Formula; Space group; Case; Method; Result
ordered KCl0.5Br0.5; R-3m; +3% uniaxial strain along [11-20], other dimensions held; vdW-DF-cx; "strain energy 2.455 meV atom⁻¹; axial stress under uniaxial loading (tensile positive) 0.743 GPa"
W2MoS3Se3; -; sheet, +1.2% uniaxial strain in its plane, at right angles to a shortest lattice vector; r²SCAN; "strain energy 1.659 meV atom⁻¹; 2D uniaxial stress σ (positive in tension) 1.504 N/m"